Simulation summary

rVV10 gives GeSSe [Pmm2] (remark: doubtful: it relaxed to a cell whose proportions differ from the given one's by over 8%) a bulk modulus of 29 GPa. HISS gives KAcCl$_{4}$ [P4/mmm] a bulk modulus of 28 GPa. PET-OMat-S (machine-learned potential) gives Nb$_{2}$NiPt [C2/m] a bulk modulus of 204 GPa. SevenNet-0 (machine-learned potential) predicts that NaLi$_{2}$Lu$_{3}$Rh$_{3}$Sb$_{3}$ [Imm2] has a bulk modulus of 102 GPa. HSEsol predicts that CaMnFeSi2 [I-4m2] (remark: doubtful) has a bulk modulus of 77 GPa. rev-vdW-DF2 predicts that Ga$_{2}$TeS$_{4}$ [C2/m] has a bulk modulus of 22 GPa. PBEsol gives LiSrZnF$_{6}$ [P312] a bulk modulus of 57 GPa. SevenNet-l3i5 (machine-learned potential) predicts that CaTcF$_{6}$ [Fm$\bar{3}$m] has a bulk modulus of 63 GPa. MACE-MPA-0 (machine-learned potential) gives Ti8C3P2N3 [P-3m1] a bulk modulus of 234 GPa. PET-OMat-S (machine-learned potential) gives Cd$_{3}$Zn$_{2}$Se$_{3}$TeS [Cm] a bulk modulus of 46 GPa. PET-MAD-S 1.6 (machine-learned potential) predicts that Ba$_{7}$CaPb$_{16}$ [Pm] has a bulk modulus of 22 GPa. MACE-MPA-0 (machine-learned potential) gives Mg$_{2}$Sc$_{3}$Ag [P4/mmm] a bulk modulus of 55 GPa. MACE-MPA-0 (machine-learned potential) predicts that ZrTi$_{5}$Pt$_{4}$Ni$_{2}$ [Pm] has a bulk modulus of 150 GPa. PBEsol gives NbCoCuIn [F$\bar{4}$3m] a bulk modulus of 180 GPa. PBEsol gives MnPt$_{2}$Al [P4/mmm] (remark: not the ground state) a bulk modulus of 195 GPa. r2SCAN predicts that Al$_{5}$InAs$_{6}$ [P31m] has a bulk modulus of 73 GPa. PBEsol gives NiAu$_{5}$In$_{4}$ [C2/m] a bulk modulus of 103 GPa. SevenNet-l3i5 (machine-learned potential) predicts that Hf$_{2}$Ti$_{2}$Ni$_{4}$Si$_{3}$Ge [Cm] has a bulk modulus of 154 GPa. PBEsol predicts that MgBeSn$_{2}$As$_{4}$ [I$\bar{4}$] has a bulk modulus of 58 GPa. MACE-MPA-0 (machine-learned potential) gives BaPdAgZn [R3m] a bulk modulus of 40 GPa. SevenNet-0 (machine-learned potential) gives ZrIrSi [Pnma] a bulk modulus of 183 GPa. MACE-MPA-0 (machine-learned potential) gives ZnGa$_{4}$As$_{4}$S [R3m] a bulk modulus of 66 GPa. HSE06 predicts that NaLi$_{3}$B$_{4}$C$_{4}$ [P$\bar{6}$m2] has a bulk modulus of 156 GPa. PBEsol predicts that SrIn$_{2}$P$_{2}$ [R$\bar{3}$m] has a bulk modulus of 56 GPa.